First-principles data

[HSE06] MnWO4 [P2/c], (001) surface, 5.0 Å film: net spin moment = 0.83 Bohr magnetons per atom
[PET-OMAD-S (machine-learned potential)] trigonal In2NAs [#156]: formation energy per atom = 0.12 eV per atom
[r2SCAN] monoclinic HfZrS2Te2 [#6], free-standing 2D crystal, 1 ML: E_vac − EF = 4.67 eV
[PBEsol] tetragonal GeSi5 [#119], neutral V_Ge center, supercell of 30 atoms, under silicon-rich conditions: ΔEf = 3.31 eV
[PBEsol] monoclinic In3Al2P4Sb(010) slab [#8], 6.2-Å-thick slab: ionisation energy = 5.28 eV
[r2SCAN] hexagonal LaPtGa [#189]: volume per atom = 21.7 Å³ per atom
[PBEsol] ceria (cerium dioxide) [#225], N_O center, 25% N doping: M_tot per cell = 1 μB, largest on-site spin moment = 0.350 μB
[PET-OMat-S (machine-learned potential)] tetragonal ordered Al0.2Sc0.8N [#87]: volume per atom = 11.0 Å³ per atom